Computed values

Q: What does GFN1-xTB (tight binding) give for WMoS2Se2 (#187) (ε_[1-100] = -1%, uniaxial) (remark: doubtful: it relaxed to a cell whose proportions differ from the given one's by over 8%)?
A: The mean electron mass is 0.84 electron masses.